Computed values

| Compound | Symmetry | Functional | Real part of the dielectric function at 633 nm | Imaginary part of the dielectric constant at a wavelength of 633 nm |
|---|---|---|---|---|
| Zr4P3S | R-3m | r2SCAN meta-GGA | -6.0 | 11 |
| Sc₃Hf₄ZrN₈ | R3̄m | r2SCAN meta-GGA | -8.3 | 1.0 |
| Sc₃SeS₃ | I4₁32 | r2SCAN meta-GGA | 6.0 | 1.5 |
| Ni6RuGa | Fmmm | r2SCAN meta-GGA | -13 | 26 |
| ordered Zr₀.₂₅Ti₀.₇₅Se₂ | R3̄m | r2SCAN+rVV10 | -1.4 | 9.5 |
| Ti₅ZnIn₄ | P4/mmm | r2SCAN meta-GGA | 2.5 | 18 |
| FeCo5 | Cmmm | r2SCAN meta-GGA | -8.0 | 24 |
| NbPd12Sn3 | P4/mmm | r2SCAN meta-GGA | -4.5 | 37 |